Simulation summary

Compound, Space group, System, Theory, Remark, Result
Ir2Rh3Pt2, #12, -, HSE06, -, density of states N(E) averaged over approximately EF ± 0.4 eV 0.929 states/eV per atom
Pt2CuAl, #123, "In dopant on a Cu site (InCu), 25% In substitution", SOGGA, -, density of states N(E) averaged over approximately EF ± 0.4 eV 0.240 states/eV per atom
TiFeP, #62, -, HSE12s, -, density of states N(E) averaged over approximately EF ± 0.4 eV 0.511 states/eV per atom
Mg5Ta3N8, #166, "neutral Mg vacancy defect (VMg) (site 1 of 3), supercell size: 32 atoms", r2SCAN, -, density of states N(E) averaged over approximately EF ± 0.4 eV 0.014 states/eV per atom
Hf3Zr2Ge3, P63/mcm, -, r2SCAN, -, density of states N(E) averaged over approximately EF ± 0.4 eV 0.470 states/eV per atom
Nb11PdSe16, Pm, -, r2SCAN, -, density of states N(E) averaged over approximately EF ± 0.4 eV 0.389 states/eV per atom
Ta2Nb4As3P3, #44, "neutral As vacancy defect (VAs) (site 1 of 3), supercell size: 48 atoms", r2SCAN+SOC, -, density of states N(E) averaged over approximately EF ± 0.4 eV 0.281 states/eV per atom
NbW3S7Se, Cm, "Sb substituting for S (site 4 of 7), 1 in 14", r2SCAN+D3(BJ), -, density of states N(E) averaged over approximately EF ± 0.4 eV 0.264 states/eV per atom
YRuZn4, #216, "neutral Y antisite on the Zn site (YZn), supercell size: 24 atoms", r2SCAN, -, density of states N(E) averaged over approximately EF ± 0.4 eV 0.353 states/eV per atom
Sr2CuO3, Immm, "Hf substituting for Cu, 1 in 5", HSE06, -, density of states N(E) averaged over approximately EF ± 0.4 eV 0.201 states/eV per atom
Pd2NiF8, C2/m, -, WC, not the ground state, density of states N(E) averaged over approximately EF ± 0.4 eV 0.485 states/eV per atom; spin polarisation near the Fermi level -39.68 %; max. atomic spin moment ms 1.606 μB
W3O8, P2/c, -, MS0, -, density of states N(E) averaged over approximately EF ± 0.4 eV 0.410 states/eV per atom
Au2Zn3Sn2, #194, "neutral native Au interstitial (Au_i), supercell size: 42 atoms", vdW-DF-C09, doubtful: a label or description may not fit the structure that was computed, density of states N(E) averaged over approximately EF ± 0.4 eV 0.307 states/eV per atom
V3Mo, #225, -, LDA (VWN), -, density of states N(E) averaged over approximately EF ± 0.4 eV 1.401 states/eV per atom
Ti4GeC2P, #187, -, PBEsol, -, density of states N(E) averaged over approximately EF ± 0.4 eV 0.417 states/eV per atom
Ba2Sr7, P-3m1, -, HSE06, -, density of states N(E) averaged over approximately EF ± 0.4 eV 1.281 states/eV per atom
MgLaZn2In, I-4m2, "Pb substituting for In, 1 in 5", BEEF-vdW, -, density of states N(E) averaged over approximately EF ± 0.4 eV 0.553 states/eV per atom
HfTiIrAl8, #139, -, HSE06, -, density of states N(E) averaged over approximately EF ± 0.4 eV 0.326 states/eV per atom; formation energy referenced to the P4/mmm phases of Hf2IrAl8 and Ti2IrAl8 5.345 meV/atom
Sb10Se3, #166, "neutral Sb vacancy defect (VSb) (site 3 of 5), supercell size: 52 atoms", HSE06+D3(BJ), -, density of states N(E) averaged over approximately EF ± 0.4 eV 0.175 states/eV per atom
La2Ni2Ga, C2/c, "In substituting for Ga, 1 in 6", r2SCAN, -, density of states N(E) averaged over approximately EF ± 0.4 eV 0.709 states/eV per atom
TiNb2Mo, Fm-3m, "W substituting for Nb, 1 in 32", optB88-vdW, -, density of states N(E) averaged over approximately EF ± 0.4 eV 1.353 states/eV per atom
BaSrZn2SiSn, #156, "neutral native Zn interstitial (Zn_i), supercell size: 24 atoms", PBEsol, -, density of states N(E) averaged over approximately EF ± 0.4 eV 0.364 states/eV per atom
Ir8Cu2Al5Ga, #38, -, r2SCAN+SOC, -, density of states N(E) averaged over approximately EF ± 0.4 eV 0.385 states/eV per atom
W2Al3Ge, #38, -, PBEsol, -, density of states N(E) averaged over approximately EF ± 0.4 eV 0.672 states/eV per atom; highest phonon frequency at q = 0 for the cell used in the calculation 351.5 cm-1
SrCuBi, #160, "Ni dopant on a Cu site (NiCu) (7-fold site), 1/8 substitution", r2SCAN, -, density of states N(E) averaged over approximately EF ± 0.4 eV 0.219 states/eV per atom
V12AuSi3, Pmmm, "Mn substituting for V (site 4 of 5), 1 in 24", SG4, -, density of states N(E) averaged over approximately EF ± 0.4 eV 1.159 states/eV per atom
HfPt3Se6Te2, #156, "neutral Pt antisite on the Te site (PtTe) (site 1 of 2), supercell size: 36 atoms", HSE06+D3(BJ), -, density of states N(E) averaged over approximately EF ± 0.4 eV 0.116 states/eV per atom
MgPd3In3, #166, -, TM, -, density of states N(E) averaged over approximately EF ± 0.4 eV 0.409 states/eV per atom
TiTa4Mo, P-1, -, PBEsol, -, density of states N(E) averaged over approximately EF ± 0.4 eV 1.159 states/eV per atom
BaPtAl6, #123, -, rSCAN, -, density of states N(E) averaged over approximately EF ± 0.4 eV 0.289 states/eV per atom
ScZrP2, #166, -, OFR2, -, density of states N(E) averaged over approximately EF ± 0.4 eV 0.371 states/eV per atom
YPdZnGe2, #119, "neutral Zn antisite on the Pd site (ZnPd), supercell size: 25 atoms", r2SCAN, -, density of states N(E) averaged over approximately EF ± 0.4 eV 0.251 states/eV per atom